RPBE predicts that the (001) surface of Y2CoGa8 (P4/mmm) (remark: on the YGa side of (001), next to Ga and Y) has a ΔE‡(N₂* dissociation, RPBE) of 2.40 eV, an Ea(N₂(g) dissociative adsorption, RPBE) of 2.19 eV and a RPBE energy of the N₂ dissociation transition state relative to the gas-phase molecule and clean surface of 2.192 eV.
RPBE gives a (20-21) slab of Ni₆Si₄Y (P-6m2, #187) (remark: on the Si side of (20−21), next to Ni, Si and Y) a ΔE‡(N₂* dissociation, RPBE) of 2.03 eV, an Ea(N₂(g) dissociative adsorption, RPBE) of 1.84 eV, a final-state energy EFS for N₂ dissociation (adjacent fragments, RPBE) of 1.01 eV and a RPBE energy of the N₂ dissociation transition state relative to the gas-phase molecule and clean surface of 1.838 eV.
RPBE predicts that a (001) slab of BDy₅S₄ (I4/m, #87) (remark: on (001), next to B and Dy) has a ΔE‡(N₂* dissociation, RPBE) of 0.28 eV, an Ea(N₂(g) dissociative adsorption, RPBE) of 0.48 eV and a final-state energy EFS for N₂ dissociation (adjacent fragments, RPBE) of -3.20 eV.
RPBE predicts that the (010) surface of ScZr2Ni (Cmcm) (remark: on (010), next to Sc and Zr) has a ΔE‡(N₂* dissociation, RPBE) of 0.77 eV and a final-state energy EFS for N₂ dissociation (adjacent fragments, RPBE) of -4.07 eV.